Simulation summary

gaseous SnMe3(SiH3), name: trimethyl(silyl)tin / CCSD(T)//ωB97X-D3(BJ) (remark: not checked against measurements) / vertical ionisation energy (VIE): 9.27 eV / adiabatic IP: 8.39 eV
the reaction Ti(NH3)Br4* → Ti(NH2)Br4* + H* on N/Ti-terminated TiN(100) / r²SCAN+rVV10//rev-vdW-DF2 (remark: this method puts whole depositions too far uphill) / ΔE_rxn (species adsorbed separately): 0.75 eV